Computed values

Compound  Case  Method  Remark  Result
Si(001)-2×1 with adsorbed H on all spectator sites  band of the Si-Si stretch of SiH3 bonded to Si (mixed with the motion of the slab's own bonds; one mode per cell) at the reacting site after the step SiH3Cl(g) → SiH3* + Cl* (at the two atoms of one dimer (bare Si and bare Si)), 2.4 nm² supercell  rev-vdW-DF2  the product may have lower forms  mean length of the stretching bonds 2.346 Å
amorphous SiO$_2$ surface model (OH coverage = 4.1 nm⁻²)  band of the C-C stretch of CH3 bonded to C (mixed with the C-C stretch of CH2 bonded to C and Si; one mode per cell) at the reacting site after the step O-H* + Si(nPr)Cl3 → O-Si(nPr)Cl2* + HCl, 1.5 nm² supercell  rev-vdW-DF2  one small patch, and a learned potential made the glass; the product may have lower forms  mean length of the stretching bonds 1.528 Å
β-Si$_3$N$_4$(0001) covered with NH$_2$ (6.0 nm⁻²) and NH (6.0 nm⁻²)  band of the antisymmetric N-H stretch of hydrogen-bonded NH2 bonded to Hf and Si (one mode per cell) at the reacting site after the step N-H* + HfCl4 → N-HfCl3* + HCl, 1.5 nm² supercell  rev-vdW-DF2  the product may have lower forms  mean length of the stretching bonds 1.029 Å
Ru(0001) with no preadsorbed species  band of the symmetric C-H stretch of CH2 bonded to C and three Ru (one mode per cell) at the reacting site after the step ZnEt* → Zn* + Et* (earlier: ZnEt2 dissociates at its bond to Et), 1.0 nm² supercell  r²SCAN+rVV10  the product may have lower forms  mean length of the stretching bonds 1.154 Å; Cartesian force constant between the bond's two atoms (along the bond) 17.0 eV/Å²
OH-terminated α-Al$_2$O$_3$(0001) with 15.3 bridging OH nm⁻²  band of the Al-O stretch of O bonded to two Al and Hf (mixed with the bend of CH bonded to two C; one mode per cell) at the reacting site after the step O-H* + Hf(MeCp)2Me(OMe) → O-Hf(MeCp)2(OMe)* + CH4, 1.4 nm² supercell  rev-vdW-DF2  the product may have lower forms  mean length of the stretching bonds 1.822 Å
OH-covered monoclinic HfO$_2$($\bar{1}$11) (2.3 terminal OH nm⁻², 2.3 bridging OH nm⁻²)  band of the O-H stretch of hydrogen-bonded OH bonded to two Hf (the higher in wavenumber of 2 such; one mode per cell) at the reacting site after the step O-H* + SiCl4 → O-SiCl3* + HCl, 1.3 nm² supercell  PBEsol  the product may have lower forms  mean length of the stretching bonds 1.003 Å
Mo(110) with no preadsorbed species  band of the B-Cl stretch of Cl bonded to B and Mo (mixed with the symmetric Mo-B stretch of B bonded to two Cl and three Mo; one mode per cell) at the reacting site after the step BCl3 → BCl2* + Cl*, 1.1 nm² supercell  r²SCAN+rVV10  the product may have lower forms  mean length of the stretching bonds 1.849 Å; Cartesian force constant between the bond's two atoms (along the bond) 9.2 eV/Å²; share of the named motion in the band 54 %